Calculated properties

Q: What does r²SCAN give for CaScZrPt2 (I-4m2)?
A: The free-carrier plasma energy without interband screening is 3.10 eV, the lowest bare plasma energy over all polarisations is 3.00 eV, the energy of the lowest plasmon mode is 12.11 eV, the absorptance averaged over the solar spectrum in the opaque limit is 51 %, the VLT (10 nm film) is 32 % and the spectral extent of optical hyperbolicity is 0.00 eV.